Relaxed structures from a DFT study of Sb on B's site at the coherent twin boundary on (111) in BP (F-43m); a rotation twin

They can include metastable forms, forms that only their symmetry keeps from distorting, and reference structures, such as a clean host or a free molecule. Many lattices were held, and may come from another functional. Learned potentials proposed many of the starting structures, and made any amorphous part.

A periodic cell with the fault and a point defect at one site (167 B, 168 P and 1 Sb atoms), relaxed in r2SCAN:
336
Lattice="9.6139 -5.5506 0 0 11.1011 0 0 0 36.678" pbc="T T T"
P 8.004 -2.769 1.95
P 3.212 0.003 1.95
P 6.408 0 1.948
P 1.609 2.78 1.95
P 4.812 2.778 1.945
P -0.001 5.543 1.945
P 3.204 5.55 1.948
P 4.8 8.328 1.945
P 8.011 2.767 1.95
P 6.401 5.554 1.95
P 1.604 8.316 1.95
P 0 0 2.372
B 6.403 -3.698 2.606
B 4.808 -0.926 2.606
B 8.009 -0.922 2.607
B 6.407 1.848 2.606
B 3.209 1.853 2.605
B 1.602 4.627 2.607
B 4.804 4.625 2.607
B -0.001 7.394 2.606
B 3.206 7.397 2.607
B 9.613 -3.646 2.669
B 7.964 4.598 2.67
B 1.649 10.148 2.669
P 9.612 -3.669 4.616
P 4.808 -0.927 4.574
P 8.009 -0.922 4.574
P 6.405 1.848 4.574
P 9.613 1.846 4.571
P 3.206 1.851 4.571
P 1.601 4.628 4.574
P 4.803 4.623 4.574
P 7.983 4.609 4.617
P 3.206 7.398 4.574
P 6.405 7.402 4.571
P 1.628 10.159 4.616
B 6.409 -1.85 5.225
B 1.607 0.928 5.234
B 4.805 0.923 5.225
B 8.009 0.925 5.225
B 3.202 3.7 5.225
B 9.613 3.692 5.234
B 1.602 6.476 5.225
B 4.806 6.473 5.225
B 8.004 6.479 5.234
B 9.612 -1.827 5.253
B 6.388 3.688 5.253
B 3.224 9.238 5.253
P 6.409 -1.851 7.188
P 9.612 -1.839 7.202
P 1.604 0.926 7.193
P 4.805 0.924 7.188
P 8.01 0.925 7.188
P 3.202 3.699 7.188
P 6.398 3.694 7.202
P 9.613 3.696 7.193
P 1.601 6.476 7.188
P 4.806 6.474 7.188
P 8.007 6.477 7.193
P 3.213 9.244 7.202
B 8.011 -2.773 7.845
B 3.206 -0.003 7.845
B 6.408 -0.001 7.841
B 1.6 2.778 7.845
B 8.007 2.773 7.845
B 3.203 5.55 7.841
B 6.405 5.548 7.845
B 9.613 5.55 7.841
B 1.604 8.324 7.845
B 9.613 0.006 7.85
B 4.8 2.771 7.85
B 4.812 8.322 7.85
P 4.809 -2.778 9.83
P 8.011 -2.775 9.828
P -0.001 -0.001 9.825
P 3.205 -0.001 9.828
P 6.408 -0.001 9.826
P 1.602 2.776 9.828
P 4.803 2.773 9.83
P 8.01 2.774 9.828
P 6.407 5.55 9.828
P -0.001 5.554 9.83
P 3.204 5.55 9.826
P 1.602 8.325 9.828
B 8.011 -4.626 10.483
B 3.205 -1.851 10.484
B 6.409 -1.85 10.486
B 1.602 0.925 10.483
B 4.806 0.923 10.486
B 8.01 0.925 10.486
B -0.001 3.701 10.484
B 3.203 3.7 10.486
B 6.407 3.699 10.484
B 1.602 6.476 10.486
B 4.806 6.474 10.486
B -0.001 9.25 10.483
P 8.011 -4.626 12.44
P 3.205 -1.851 12.441
P 6.409 -1.85 12.442
P 1.602 0.925 12.44
P 4.807 0.924 12.442
P 8.011 0.925 12.442
P 0 3.7 12.441
P 3.204 3.7 12.442
P 6.409 3.7 12.441
P 1.603 6.475 12.442
P 4.806 6.475 12.442
P 0 9.25 12.44
B 6.409 -3.701 13.092
B 1.602 -0.926 13.092
B 4.807 -0.926 13.093
B 8.011 -0.925 13.093
B 0 1.85 13.092
B 3.204 1.85 13.092
B 6.409 1.85 13.093
B 1.602 4.625 13.093
B 4.807 4.625 13.093
B 8.011 4.625 13.092
B 0 7.4 13.092
B 3.205 7.4 13.093
P 6.409 -3.701 15.051
P 1.602 -0.926 15.051
P 4.807 -0.926 15.052
P 8.012 -0.926 15.052
P 0 1.85 15.051
P 3.204 1.85 15.051
P 6.409 1.85 15.052
P 1.602 4.625 15.052
P 4.807 4.625 15.052
P 8.012 4.625 15.051
P 0 7.4 15.051
P 3.205 7.4 15.052
B 4.807 -2.776 15.704
B 8.012 -2.776 15.703
B 0 -0.001 15.703
B 3.205 -0.001 15.703
B 6.409 -0.001 15.703
B 1.602 2.775 15.703
B 4.807 2.775 15.704
B 8.011 2.775 15.703
B 3.205 5.55 15.704
B 6.409 5.55 15.703
B 0 5.55 15.704
B 1.602 8.325 15.703
P 4.807 -2.776 17.663
P 8.012 -2.776 17.662
P 0 -0.001 17.662
P 3.205 -0.001 17.662
P 6.41 -0.001 17.662
P 1.603 2.775 17.662
P 4.807 2.775 17.662
P 8.012 2.775 17.662
P 3.205 5.55 17.663
P 0 5.55 17.663
P 6.41 5.55 17.662
P 1.603 8.325 17.662
B 8.012 -4.626 18.314
B 3.205 -1.851 18.314
B 6.41 -1.851 18.314
B 1.603 0.924 18.314
B 4.807 0.924 18.314
B 8.012 0.925 18.314
B 0 3.7 18.314
B 3.205 3.7 18.314
B 6.41 3.7 18.314
B 1.603 6.475 18.314
B 4.807 6.475 18.314
B 0 9.25 18.314
P 8.013 -4.626 20.273
P 3.206 -1.851 20.273
P 6.41 -1.851 20.273
P 1.603 0.925 20.273
P 4.808 0.925 20.273
P 8.012 0.925 20.273
P 0.001 3.7 20.273
P 3.206 3.7 20.273
P 6.41 3.7 20.273
P 1.603 6.475 20.273
P 4.808 6.475 20.273
P 0.001 9.25 20.273
B 6.41 -3.701 20.925
B 1.603 -0.926 20.925
B 4.808 -0.926 20.925
B 8.012 -0.926 20.925
B 0.001 1.85 20.925
B 3.206 1.85 20.925
B 6.41 1.85 20.925
B 1.603 4.625 20.925
B 4.808 4.625 20.925
B 8.013 4.625 20.925
B 0.001 7.4 20.925
B 3.205 7.4 20.925
P 6.411 -3.701 22.884
P 1.604 -0.925 22.884
P 4.808 -0.925 22.884
P 8.013 -0.925 22.884
P 0.002 1.85 22.884
P 6.411 1.85 22.884
P 3.206 1.85 22.884
P 1.604 4.625 22.884
P 4.809 4.625 22.884
P 8.013 4.625 22.884
P 0.002 7.4 22.884
P 3.206 7.401 22.884
B 4.809 -2.776 23.536
B 8.013 -2.776 23.536
B 0.002 0 23.536
B 3.206 0 23.536
B 6.411 0 23.536
B 1.604 2.775 23.536
B 4.809 2.775 23.536
B 8.014 2.775 23.536
B 0.002 5.55 23.536
B 3.206 5.55 23.536
B 6.411 5.551 23.536
B 1.603 8.325 23.536
P 4.809 -2.775 25.494
P 8.014 -2.775 25.494
P 0.002 0 25.495
P 3.207 0.001 25.494
P 6.412 0 25.494
P 1.605 2.775 25.493
P 4.81 2.776 25.494
P 8.015 2.775 25.494
P 0.002 5.551 25.494
P 3.207 5.551 25.494
P 6.412 5.551 25.494
P 1.604 8.326 25.494
B 8.014 -4.625 26.148
B 3.206 -1.849 26.145
B 6.412 -1.85 26.148
B 1.605 0.925 26.148
B 4.81 0.925 26.147
B 8.014 0.925 26.148
B 0.003 3.699 26.145
B 3.207 3.701 26.148
B 6.413 3.701 26.145
B 1.605 6.476 26.147
B 4.809 6.476 26.148
B 0.002 9.251 26.149
P 8.015 -4.625 28.132
P 3.205 -1.848 28.125
P 6.411 -1.849 28.13
P 1.605 0.926 28.132
P 4.811 0.927 28.13
P 8.015 0.925 28.131
P 0.004 3.698 28.125
P 3.209 3.702 28.13
P 6.415 3.703 28.125
P 1.605 6.475 28.13
P 4.809 6.477 28.131
P 0.003 9.252 28.132
B 4.804 -2.771 28.781
B 8.015 -2.774 28.787
B 0.004 0.001 28.791
B 3.208 0.001 28.787
B 6.413 0.001 28.79
B 1.606 2.776 28.787
B 4.817 2.78 28.782
B 8.015 2.776 28.787
B 0.004 5.544 28.781
B 3.208 5.551 28.79
B 6.413 5.551 28.787
B 1.606 8.327 28.787
P 4.799 -2.768 30.734
P 8.012 -2.773 30.744
P 3.211 0.003 30.744
P 6.413 0.001 30.749
P 1.609 2.778 30.744
P 4.822 2.783 30.735
P 8.016 2.773 30.744
P 0.004 5.539 30.734
P 3.208 5.552 30.749
P 6.41 5.554 30.744
P 1.606 8.323 30.744
P 0.004 0.001 30.753
B 6.395 -3.688 31.373
B 1.608 -0.925 31.4
B 4.809 -0.922 31.4
B 8.015 -0.927 31.4
B 0.004 1.854 31.4
B 3.226 1.861 31.375
B 6.415 1.852 31.401
B 1.607 4.624 31.4
B 4.813 4.628 31.401
B 8.014 4.626 31.402
B 0.004 7.381 31.373
B 3.206 7.403 31.4
P 6.381 -3.681 33.324
P 3.238 1.869 33.325
P 0.003 7.365 33.324
P 1.611 -0.927 33.363
P 4.81 -0.919 33.364
P 8.01 -0.927 33.364
P 6.416 1.849 33.365
P 0.003 1.858 33.363
P 1.61 4.624 33.364
P 4.81 4.631 33.365
P 8.01 4.624 33.365
P 3.203 7.399 33.364
B 7.975 -4.601 33.952
B 3.211 -1.852 34.024
B 6.406 -1.843 34.02
B 1.643 0.948 33.954
B 4.818 0.928 34.02
B 8.012 0.918 34.021
B 0.003 3.706 34.024
B 3.214 3.707 34.02
B 6.409 3.699 34.025
B 1.607 6.468 34.02
B 4.801 6.479 34.021
B 0.004 9.206 33.952
P 7.656 -4.414 35.848
P 0.006 8.837 35.848
P 1.944 1.121 35.855
P 3.208 -1.851 35.993
P 6.377 -1.815 35.993
P 4.853 0.935 35.993
P 7.998 0.88 35.994
P 0.002 3.703 35.993
P 3.237 3.735 35.993
P 6.412 3.701 35.993
P 1.617 6.43 35.993
P 4.762 6.486 35.994
B 4.801 -2.771 36.656
B 7.974 -2.7 36.658
B 3.286 -0.004 36.657
B 6.408 0 36.658
B 7.97 2.705 36.658
B 1.64 2.847 36.657
B 4.815 2.78 36.655
B 0.001 5.543 36.657
B 3.204 5.549 36.658
B 6.328 5.55 36.658
Sb 9.602 5.544 36.651
B 1.649 8.255 36.658
